compound  system  theory  Fe–N(ammine) Wiberg bond order  Wiberg index W_Fe–OH  lowest Wiberg index between iron and an aqua ligand  highest WBI among the Fe–H2O bonds
[Fe(NH3)(OH)(H2O)3]⁺ dissolved in water  trigonal bipyramidal, quintet  ωB97M-V/SMD//B3LYP-D4 with no outer waters  0.23  0.41  0.13  0.16